Calculated properties

* orthorhombic CdMgSSe (Pmn21): DFT (r2SCAN) average high-frequency dielectric constant 4.780, direction-averaged n(0) 2.186
* orthorhombic BaCu2P4 (Fddd): DFT-PBEsol lowest Γ-point phonon frequency excluding acoustic modes (imaginary reported as negative) 28.00 cm⁻¹
* tetragonal SrMoSe4 (I41/a): LDA+U (remark: doubtful: the gap is so narrow that the bands may be inverted) electron band mass 0.92 m_0
* orthorhombic NbMo2Al9 (Fmmm): PET-OMAD-S (machine-learned potential) lowest Γ-point phonon frequency excluding acoustic modes (imaginary reported as negative) -136.3 cm⁻¹
* Mg7Sb (P-6m2): DFT-PBEsol electronic DOS in a window of about ±0.2 eV centered on the Fermi energy 0.354 states/eV per atom
* MoAg8 (I4/mmm): DFT (r2SCAN) magnetization M 0.44 μ_B/atom
* rhombohedral Zn2HfSiO6 (R3): DFT (LDA) direction-averaged hole mass m_h (harmonic mean) 2.891 m_0
* tetragonal HfPdCuSi2 (I-4m2): r2SCAN+rVV10 ΔE_f -0.61 eV/atom
* monoclinic PtCu3 (C2/m): DFT (r2SCAN) density ρ 12.73 g/cm³, average nearest-neighbor distance ⟨d_NN⟩ 2.551 angstrom, cell length a 8.590 angstrom, b 2.739 angstrom, c-axis length 4.388 angstrom, β (conventional cell) 103.0 deg
* rhombohedral Ti2PtAl3 (R-3m): DFT (LDA) (remark: doubtful: it includes the strain energy of another functional's geometry) ΔE_f -0.65 eV/atom
* tetragonal TaRu3AlZn (I4/mmm): DFT (r2SCAN) atomic volume 14.2 Å^3/atom
* monoclinic W2Ta3 (C2/m), in the unit cell of Nb2Ta3: hybrid DFT (HSE06) (remark: without LO-TO splitting) top zone-centre optical mode 159 cm⁻¹
* TiSn (P63/mmc): PET-OMat-S (machine-learned potential) (remark: without LO-TO splitting) top zone-centre optical mode 261 cm⁻¹
* orthorhombic Sc2Ni8AlIn (Immm): DFT (r2SCAN) calculated energy band gap 0.00 eV
* cubic TiNbMoCu (F-43m), +0.5% (001) biaxial strain: hybrid DFT (HSE06) electronic DOS in a window of about ±0.2 eV centered on the Fermi energy 0.760 states/eV per atom, mean Fermi velocity ⟨v_F⟩ 4.143 10⁵ m/s, strain-induced change in total energy 0.379 meV per atom, average in-plane stress (tensile positive) 0.907 GPa
* K2VBr3F (Immm), on the lattice of K2VCl3F: DFT (LDA) magnetization M 0.43 μ_B/atom